Within optB88-vdW on rev-vdW-DF2 geometries, an ordered monolayer of the sulfonic acid C10H5F17O3S (R-SO3H → RSO3* + ½ H2, R = 1H,1H,2H,2H-perfluorodecyl) on bare Ag(111) substrate (3.47 molecules per nm², 1 per cell) (remark: not checked against measurements; noisy by about 0.05 eV) is found to have a work function of the unfunctionalized surface of 4.82 eV.
Within r2SCAN+rVV10, the band of the Si-O stretch of OH bonded to Si (mixed with the bend of OH bonded to Si; motion of the slab's own bonds; the lower in wavenumber of 2 such; one mode per cell) at the reacting site before the step Zr-O-H* + Hf(NMe2)4 → Zr-O-Hf(NMe2)3* + HNMe2 (earlier: ZrCl4 binds at O-H and loses Cl as HCl, then H2O replaces the grafted group's Cl with OH, releasing HCl (three times)) on Q³ α-cristobalite SiO2(101) surface (4.9 SiOH nm⁻²) (1.6 nm² cell) (remark: such values missed their lab check in r2SCAN+rVV10) is found to have a harmonic frequency ω of 931 cm-1.
Within HSE06 hybrid DFT, a cobalt-on-silicon substitution in 3C-silicon carbide (net spin 0 μB at charge +1 and 1 μB at charge 0) (remark: a lower electronic state was found; from an extrapolated curve; such barriers missed their lab check, and real ones can be far lower) is found to have an E_b,n (classical, CC diagram, q = +1 before capture) of 0.46 eV.
An N atom (bonded to 2 C and Hf; N-C 1.45 Å, N-Hf 2.09 Å) of intact adsorbed HfCp(NMe2)3 on Ir(111) slab with a p(2×2) array of O adatoms in threefold fcc positions (¼ monolayer) (coverage 0.98 per nm²) was studied in r2SCAN ΔSCF on r2SCAN+rVV10 geometries (remark: not checked against measurements; the hole is probably overscreened in this small cell; a charge-transfer final state, so the main line may lie higher), where its core-level N 1s binding-energy shift (relative to N bonded to 2 C and Hf in gaseous HfCp(NMe2)3, a mean over 3 such atoms, after adding the adsorbate-free surface's work function) equals 0.11 eV and its final-state (screening) part of the N 1s shift (relative to N bonded to 2 C and Hf in gaseous HfCp(NMe2)3, a mean over 3 such atoms, after adding the adsorbate-free surface's work function) equals -1.47 eV.
Within rev-vdW-DF2 on r2SCAN+rVV10 geometries, the reaction Mg-O + HF → Mg-F + H-O of one molecule with one Mg-O bond in amorphous MgAl2O4 network (at the bond with the lowest transition state found) (remark: barely checked against measurements; a learned potential made the glass; probably about 0.2 eV too low, to judge by coupled cluster on molecules; the search is unsure in glasses with a metal; the molecule may have easier ways to react; the attacked bond doesn't fully break; includes the molecule's move from another atom, where it may react more easily) is found to have an activation energy relative to the molecule's lowest-energy state next to the bond of 0.12 eV.
Within LAK on r2SCAN geometries, a Ga atom (bonded to 4 O at 1.82 to 1.92 Å) in non-crystalline In–Ga–Zn oxide with [In]:[Ga]:[Zn] = 3:2:1 (defect-free, quenched sample 7) (remark: such values missed their lab check; a learned potential made the glass) is found to have a ⁷¹Ga quadrupolar coupling constant C_Q of 20.5 MHz.
Within r2SCAN ΔSCF on r2SCAN+rVV10 geometries, a Cl atom (in Cl3Ti; bonded to Ti; one of 3 alike) of the adsorbed product of the step Si-H* + TiCl4 → Si-TiCl3* + HCl on Si0.5Ge0.5(100)-(2×1) with the dangling bond of every dimer atom saturated by one H (coverage 0.82 per nm²) (remark: its lab check passed, but had no case like this; one random arrangement of the alloy; the product may have lower forms; less sure, as electrons probably drifted into a level that the hole pulls down) is found to have an E_B(Cl 2p3/2) (adsorbate-free surface E_vac = 0, calibrated to one experimental line) of 203.83 eV.
Within DD-PBE0 on HSE06 geometries, a gallium-on-zirconium substitution adjacent to a gallium-on-zirconium substitution in monoclinic zirconium dioxide [P21/c, #14] (charge -1, spin 1/2, about C1 symmetry, nucleus: Zr with 7 O at 2.03 to 2.29 Å, 2.2 Å from the atom with the most spin) (remark: this charge is never the stable one; the isotropic part is numerically unsure by about 3 MHz; the isotropic part lacks core polarization) is found to have a ⁹¹Zr isotropic hyperfine coupling constant of 2.31 MHz.
A zinc vacancy in cubic zinc telluride (in its lowest form at each charge) was studied in HSE06 hybrid DFT (remark: the spin is unsure; not checked against measurements), where its transition level ε(0/-) measured from the VBM equals 0.38 eV, its pressure coefficient of the (0/-1) transition level relative to the valence band maximum equals -107 meV/GPa and its pressure dependence of the (0/-1) level depth below E_C, d(E_C − E_T)/dP equals 216 meV/GPa.
Within HSE06 ΔSCF, an Al atom (bonded to 3 O at 1.75 to 1.81 Å and 1 In at 2.89 Å; 1.6 Å from the defect's centre; 0.3 Å into the amorphous Al2O3 from the interface) at an O vacancy (charge 0; 0.6 Å into the amorphous In3GaZn2O8 from the interface) in a stack of a-Al2O3-coated a-In3GaZn2O8 (remark: atoms' shifts narrowly missed their lab check; one small model of the interface; the frozen core made Al's shifts 12% off in test molecules) is found to have an E_B(Al 2p, with defect) − E_B(Al 2p, same atom without defect) of -0.32 eV.
An In atom (bonded to 5 O; to 6 O without the defect; 2.39 Å from the defect) at an O vacancy (charge 0; the missing O was bonded to 4 In; nearest metals In at 1.7 Å, In at 2.4 Å, In at 2.5 Å, In at 2.8 Å and Zn at 3.7 Å) in a-In-Zn-O (cation ratio In:Zn = 2:1) was studied in LAK on r2SCAN geometries (remark: such values missed their lab check, which had only other elements; a learned potential made the glass; includes a lasting rearrangement of the glass), where its QCC C_Q for In-115 equals -72 MHz.
Titanium interstitial migration in WC (tungsten carbide) [P-6m2, #187] was studied in PBEsol on r2SCAN geometries (remark: not checked against measurements), where its activation energy for migration within the (001) plane equals 1.71 eV, its E_m (3D), upper bound equals 2.98 eV and its transition-state solution energy of Ti, highest saddle, vs. elemental bulk Ti equals 10.90 eV.
initially bare CoSi2(111), ending in a Si-Co-Si trilayer, after adsorbing 12.8 Br per nm² (1.10 nm² cell) was studied in r2SCAN+rVV10 (remark: a rebuilt layer, which a real surface needn't reach), where its Q_Bader (mean, before modification) of surface Si that ends up bonded to 1 added Br equals 0.41 e, its ⟨q_Bader⟩ after modification, surface Si coordinated by 1 added Br equals 0.68 e, its initial mean bond distance to back-bonded Co neighbors, intact bonds, for surface Si that takes up 1 added Br equals 2.264 Å and its ⟨d(Si–Co)⟩ of the intact back bonds after modification for surface Si bonded to 1 of the added Br atoms equals 2.379 Å.
Os on Ti's site in tetragonal SrTiO3 [I4/mcm] (charge -1, spin 1/2, about C4h symmetry, nucleus: Ti with 6 O at 1.85 to 2.02 Å, 3.87 Å from the atom with the most spin, mean of 2 alike) was studied in PBEsol on HSE06 geometries (remark: some of the distortion may be the host's own), where its Voronoi spin population of the atom equals -0.015 electrons.
Mn on Ti's site in rutile TiO2 [P42/mnm] (net spin 4 μB at charge -1 and 5 μB at charge -2) was studied in HISS + one-dimensional multiphonon theory with HSE06 coupling (remark: depends on the cell's size; the host also self-traps holes; from an extrapolated curve; other routes probably dominate; such values missed their lab check badly, and real capture can be far faster), where its direct MPE hole capture cross section at 300 K (initial charge -2) equals 5.2e-23 cm².
zirconium replacing one host atom in the outermost plane of the palladium (100) surface was studied in rev-vdW-DF2, where its vertical position of Zr above the clean surface's outermost atoms equals 0.00 Å, its off-site relaxation distance of zirconium equals 0.00 Å, its shortest Zr–Pd distance equals 2.72 Å, its q_Bader(Zr) equals 1.59 e and its maximum host-atom displacement Δr_max equals 0.07 Å.